Simulation summary

Crystal & Space group & System & Theory & Stress along the uniaxial loading direction (positive for tension) [GPa] \\
\hline
ilmenite-type CuVO3 & R-3 & +4.5% uniaxial strain along [0001], other dimensions held & r2SCAN & 8.396 \\